Mg2O6TiZr (R3) by SG4 → mean atomic volume 10.8 Å^3/atom
AsCd2Pb4Sn2Te7 (Cm), well-separated dopants by MACE-MPA-0 (machine-learned potential) → pair binding energy (negative = bound) -0.037 eV
Pd2Au2AgCu2 (C2/m), (001) surface, 5.9 Å film by GGA-PBEsol → surface formation energy 1.61 J m⁻²
MgS2Zn (Cm) by TASK (remark: doubtful: the differences between the cells may be largely numerical noise or rounding) → electron effective mass 0.30 m₀
Ga3La2Pd4Si (C222), Hg_Ga defect (4-fold site), 1 out of 9 by r²SCAN → substitution energy E_sub 1.02 eV
BeZn2SeTe2 (P3m1), (11-20) surface, 8.2 Å film by r²SCAN → electron affinity 3.21 eV
CuSn4(101) surface (P4/nbm), 6.4-Å-thick slab by r²SCAN → surface formation energy 0.41 J m⁻²
pyrite-type PdSe2, Li_Pd defect, 1 out of 8 by r²SCAN → cell parameter a 6.250 Å, doped-site bond distance d_avg, averaged over the 6 nearest neighbours 2.707 Å, ΔV/V (per-atom volumes) 0.612 %
Br2Cl4MoRb2 (I4/mmm) by HSE → volumetric mass density 3.307 g/cm3, mean nearest-neighbour (NN) spacing 2.690 Å, cell parameter a 7.241 Å, lattice constant c 10.89 Å, average distance from Rb to its 12 nearest neighbors 3.702 Å
Ag2Pt, (10-11)-oriented film, slab thickness ca. 11 Å, Miller indices {511} referred to the underlying cubic lattice by DFT-LDA → electronic DOS in a window of about ±0.2 eV centered on the Fermi energy 0.397 states/eV per atom
Ta2WMo (Fm-3m), neutral W-on-Ta antisite, 32-atom cell, from the pure elements by GGA-PBEsol → defect formation enthalpy ΔH_f 0.00 eV
Ga2Ge2Y3 (C2/m) by AM05 → calculated VBM–CBM gap 0.00 eV